the reaction CH3CHCH3* → CH3CCH3* + H* on Si-terminated C49-TiSi2(021) (axes a < c < b) was studied in r2SCAN+rVV10//rev-vdW-DF2 (remark: the same calculation in rev-vdW-DF2 missed its lab check; the saddle has no imaginary mode on a rigid slab), where its barrier height from the adsorbed reactant to the transition state equals 1.13 eV.